Simulation summary

An In atom (bonded to 5 O at 2.04 to 2.35 Å) in amorphous 1:2:1 indium-gallium-zinc oxide (defect-free, quenched sample 5) was studied in LAK on r2SCAN geometries (remark: such values missed their lab check, which had only other elements; a learned potential made the glass), where its nuclear quadrupole interaction constant C_Q(¹¹⁵In) equals 362 MHz.